{"formula": "C3Nb2Zr", "sg": "P-3m1, no. 164", "case": "O incorporated on the C sublattice (next to 3 Nb and 3 Zr), 16.7% O-doped", "xc": "DFT (PBE)", "a [Å]": 3.217, "length of lattice vector c [Å]": 7.943, "average bond length at the dopant site (6 nearest neighbors) [Å]": 2.399, "volumetric strain based on volume per atom [%]": 0.395}